First-principles data

1. Sb3As5Se12 (Pm, monoclinic): rev-vdW-DF2 ΔEf -0.15 eV atom⁻¹
2. TaYN2(10-10) (R-3m, rhombohedral), 5.6 Å film: BLYP work function Φ 2.85 eV